Simulation summary

r2SCAN+U+rVV10 predicts that Cl4Fe2O (space group Cm, No. 8) has an E_form of -1.10 eV/atom. PBEsol+DMFT at 600 K with a fixed double counting, paramagnetic gives Be3Mn4 (space group P6/mmm, No. 191) (double counting: fixed, kelvin: 600) a calculated paramagnetic-phase band gap from dynamical mean-field theory of 0.0 eV, a ratio of the DMFT effective mass to the band mass of 2.2, a Sommerfeld coefficient γ per formula unit from DMFT of 26.9 mJ/(mol K²), a local magnetic moment at long times in dynamical mean-field theory of 1.4 μB and an instantaneous on-site magnetic moment m_inst (DMFT) of 2.51 μB. r2SCAN+rVV10 gives RhSnY (space group P-62m, No. 189) an E_form of -0.97 eV/atom. r2SCAN gives Sc2Ta2Os2Pt (space group I4/mmm) a net magnetic moment μ of 0.00 μB/atom. r2SCAN gives AlH2MoO4 (space group Fdd2, No. 43) a mass density of 4.80 g/cm³, an energy above the lowest-energy combination of other phases of 124 meV atom⁻¹ and an atomization energy per atom of 5.07 eV/atom. HSEsol gives RbSn2Br5 (space group I4/mcm) an E_form of -1.11 eV/atom. r2SCAN predicts that AsH3Th2 (space group P-3m1, No. 164) has an E_form of -0.81 eV/atom. r2SCAN predicts that MgPd2H (space group P6222) has a net magnetic moment μ of 0.00 μB/atom. r2SCAN gives B2CoGdIr2 (space group Cmmm, No. 65) (remark: the magnetic order is undecided) a largest local moment of 7.11 μB, a magnetisation μ0M of 0.00 T and a spin polarization ratio at the Fermi energy (absolute value) of 0.0 %. r2SCAN predicts that dirubidium molybdate (space group Fd-3m, No. 227) has a net magnetic moment μ of 0.00 μB/atom. r2SCAN predicts that AsPU (space group P4/nmm, No. 129) has a mass density of 9.22 g/cm³, an energy above the lowest-energy combination of other phases of -36 meV atom⁻¹, an atomization energy per atom of 4.87 eV/atom and a density of states at the Fermi level of 0.38 per eV per atom. r2SCAN predicts that Ba2BrInS3 (space group Amm2, No. 38) has an electronic contribution to the dielectric constant from r2SCAN of 4.36. r2SCAN predicts that B2EuO6Si (space group P1, No. 1) has an E_form of -2.88 eV/atom. r2SCAN+rVV10 gives RbAuI2 (space group C2/c) a volume of 41.6 Å³/atom. r2SCAN+rVV10 gives AsMg3Sb (space group P3m1, No. 156) a calculated Eg (direct) of 1.09 eV. HSE06 gives KBS2O8 (space group C2) a calculated Eg of 7.43 eV.